HfMoGe [Pnma] was studied in HSE12s, where its calculated band gap equals 0.00 eV.
Within PBEsol, MgPt$_2$Si$_2$(010) surface [C2/m] (6.8 Å film) is found to have a calculated band gap of 0.00 eV.
Mg$_4$Pt$_2$Ga$_3$ [C2/m] was studied in LDA, where its calculated band gap equals 0.00 eV.
Mo$_4$AlS$_8$(001) surface [I$\bar{4}$m2] (9.7 Å film) was studied in r2SCAN+D3(BJ) (remark: doubtful: the gap is so narrow that the bands may be crossed or inverted), where its calculated band gap equals 0.14 eV.
Within HSE06, CdHgZnS$_3$(100) surface [P2$_1$] (12.0 Å film) is found to have a calculated band gap of 2.36 eV.
MgY$_2$Au(110) surface [P4/mmm] (12.9 Å film) was studied in PBEsol, where its calculated band gap equals 0.00 eV.
CrSn$_2$ [Fddd] was studied in HSE06 (remark: not the ground state), where its calculated band gap equals 0.00 eV.
Sc$_2$HfCu [P4/mmm] was studied in HSEsol+SOC, where its calculated band gap equals 0.00 eV.
ScInS3 [P21/m] was studied in r2SCAN+rVV10, where its calculated band gap equals 2.01 eV.
IrIn(010) surface [C2/m] (8.9 Å film) was studied in HSE03, where its calculated band gap equals 0.00 eV.
Within HSE06, the (101) surface of V5MoMn4 [P4/mmm] (8.5 Å film) is found to have a calculated band gap of 0.00 eV.
Within mBEEF, V$_5$Au(100) surface [Cmmm] (8.7 Å film) is found to have a calculated band gap of 0.00 eV.
Within HSE06, a (110)-oriented film of GdCrO$_4$ (gadolinium chromate(V)) (about 10 Å thick, with Se for the outermost O) is found to have a calculated band gap of 0.00 eV.
Within HSE06, TiCu$_2$ [P6$_3$/mmc] is found to have a calculated band gap of 0.00 eV.
CdHg$_2$Zn$_2$Se$_5$(100) surface [I$\bar{4}$m2] (8.3 Å film) was studied in HSE06, where its calculated band gap equals 1.74 eV.
Within HISS, KNaTeBr$_6$(11$\bar{2}$0) surface [P312] (3.7 Å film) is found to have a calculated band gap of 0.00 eV.
The (010) surface of Zr2ZnSi [Amm2] (7.6 Å film) was studied in HSE06, where its calculated band gap equals 0.00 eV.
Within r²SCAN, PdNi$_4$S$_8$ [F$\bar{4}$3m] is found to have a calculated band gap of 0.00 eV.
Sr$_2$ZnPAs [Cmc2$_1$] was studied in HISS, where its calculated band gap equals 1.62 eV.
Within r2SCAN+rVV10, TaFeB$_4$(11$\bar{2}$0) surface [P6/mmm] (7.7 Å film) is found to have a calculated band gap of 0.00 eV.
A 2D slab of Na$_2$HfI$_6$ [R$\bar{3}$] (2 layers) was studied in LDA, where its calculated band gap equals 2.31 eV.
Within HSE06, AuAg$_4$In(100) surface [C2/m] (17.3 Å film) is found to have a calculated band gap of 0.00 eV.
Sc$_3$RuAg$_2$ [P4/mmm] was studied in r²SCAN, where its calculated band gap equals 0.00 eV.
Within WC, the (110) surface of Rh2AgZn3 [P4/mmm] (8.6 Å film) is found to have a calculated band gap of 0.00 eV.
NiSeS(001) surface [P2$_1$3] (11.3 Å film) was studied in HSE06, where its calculated band gap equals 0.00 eV.
Within HSE06, stannite CuZn$_2$InS$_4$ [I$\bar{4}$2m] is found to have a calculated band gap of 2.05 eV.
A (001)-oriented film of SrNi$_2$In$_2$ (about 10 Å thick (on the ordered crystal's own axes), with Tl for the outermost In) was studied in r²SCAN, where its calculated band gap equals 0.00 eV.
Within HSE06, LuCoH$_3$(100) surface [Cmcm] (7.1 Å film) is found to have a calculated band gap of 0.71 eV.
Fe3Co2Ni3 [P4mm] was studied in HSE06, where its calculated band gap equals 0.00 eV.
Pt$_2$Cu(0001) surface [P6$_3$/mmc] (19.7 Å film) was studied in PBEsol, where its calculated band gap equals 0.00 eV.
Within HSE06, a (100)-oriented film of IrSn$_4$ (about 13 Å thick, with Ge for the outermost Sn) is found to have a calculated band gap of 0.00 eV.
Within BEEF-vdW, the (100) surface of BaScAu [P4/nmm] (14.5 Å film) is found to have a calculated band gap of 0.00 eV.